Simulation summary

formula; space group; functional; remark; formation energy [eV/atom]
Au2Ag3In5Sn2; No. 8; optB88-vdW; doubtful: it includes the strain energy of another functional's geometry; 0.06